compound	case	method	remark	E_ads of the molecule (negative = bound) [eV]
H-passivated Si(100)-2×1 with each dimer atom bonded to one H	bis(cyclopentadienyl)ruthenium adsorbed, simulation cell cross-section 1.18 nm²	HSE06-D3(BJ)//r²SCAN+rVV10	not checked against measurements	-0.68
a-SiO₂ slab with 4.1 surface OH per nm²	bis(ethylbenzene)molybdenum adsorbed, simulation cell cross-section 1.45 nm²	optB88-vdW//r²SCAN+rVV10	not checked against measurements; one patch of a glass that a learned potential made; the slab has a lower form	-1.46
a-Al₂O₃ slab with 7.2 surface OH per nm²	MoO2Cl2 adsorbed on a full inhibitor layer of ethanethiol (bound by EtSH + OH* → C2H5S* + H2O; 4.5 per nm²), simulation cell cross-section 1.11 nm²	HSE06-D3(BJ)//r²SCAN+rVV10	not checked against measurements; one patch of a glass that a learned potential made; the slab has a lower form	-1.14
a-TiO₂ slab with 4.1 surface OH per nm²	bis(ethylcyclopentadienyl)ruthenium adsorbed on a full inhibitor layer of butanethiol (bound by BuSH + OH* → C4H9S* + H2O; 2.7 per nm²), simulation cell cross-section 1.46 nm²	rev-vdW-DF2//r²SCAN+rVV10	not checked against measurements; one patch of a glass that a learned potential made	-0.81
bare TiN(100)	bis(tert-butylimido)bis(dimethylamido)molybdenum adsorbed on a full inhibitor layer of 3-hexyne (bound by hexyne → C6H9* + ½ H2; 2.8 per nm²), less one molecule per cell,, 1.78 nm² cell	optB88-vdW//r²SCAN+rVV10	not checked against measurements	-1.32
clean W(110) surface	HfCl4 adsorbed on a full inhibitor layer of hexafluoroacetylacetone (enol) (bound by Hhfac → C5HO2F6* + ½ H2; 2.0 per nm²), less one molecule per cell,, simulation cell cross-section 1.48 nm²	r²SCAN+rVV10	not checked against measurements	-2.49
hydroxylated m-ZrO₂(1̄11) surface (4.5 bridging OH/nm²)	tricarbonyl(trimethylenemethane)ruthenium adsorbed on a full inhibitor layer of butanethiol (bound by BuSH + OH* → C4H9S* + H2O; 3.0 per nm²), less one molecule per cell,, simulation cell cross-section 1.33 nm²	HSE06-D3(BJ)//r²SCAN+rVV10	not checked against measurements	-1.04
clean Ru(0001) surface	1,3-dimethylimidazol-2-ylidene adsorbed, simulation cell cross-section 1.01 nm²	r²SCAN+rVV10	-	-3.14
clean Mo(110) surface	MoO2Cl2 adsorbed on a full inhibitor layer of thiophene (bound by thiophene → C4H4S*; 2.6 per nm²), less one molecule per cell,, simulation cell cross-section 1.54 nm²	rev-vdW-DF2//r²SCAN+rVV10	not checked against measurements	-4.91
amorphous Si₃N₄ surface with 4.3 NH₂ nm⁻² and 4.3 NH nm⁻²	MoOF4 adsorbed, simulation cell cross-section 1.16 nm²	rev-vdW-DF2//r²SCAN+rVV10	not checked against measurements; an electron probably moves on adsorption; one patch of a glass that a learned potential made; the slab has a lower form	-1.34
bare Cu(111)	bis(ethylcyclopentadienyl)ruthenium adsorbed on a full inhibitor layer of 3-hexyne (bound by hexyne → C6H9* + ½ H2; 2.7 per nm²), less one molecule per cell,, 1.48 nm² cell	r²SCAN+rVV10	not checked against measurements	-1.04
a-HfO₂ slab with 6.7 surface OH per nm²	bis(cyclopentadienyl)dimethylhafnium adsorbed on a full inhibitor layer of trimethoxy(propyl)silane (bound by Si(nPr)(OMe)3 + H* → SiC5H13O2* + CH4O; 2.5 per nm²), less one molecule per cell,, simulation cell cross-section 1.19 nm²	optB88-vdW//r²SCAN+rVV10	not checked against measurements; one patch of a glass that a learned potential made	-1.27
wurtzite CoO(0001) with 5.7 bridging OH per nm² (a model of native cobalt oxide)	tetrakis(ethylmethylamido)hafnium adsorbed, simulation cell cross-section 1.40 nm²	optB88-vdW//r²SCAN+rVV10	not checked against measurements; includes a rearrangement of the surface; this method nearly closes the oxide's gap	-2.30